{"formula": "trigonal RhCuAl", "sg": "P-3m1, No. 164", "xc": "hybrid DFT (HSE06)", "lowest Γ-point phonon frequency excluding acoustic modes (imaginary reported as negative) [cm⁻¹]": 133.2}
{"formula": "MgCd4Te5", "sg": "R3m", "case": "+2.25% uniaxial strain along [1-100]", "xc": "r2SCAN+rVV10", "volume [Å³/atom]": 34.6}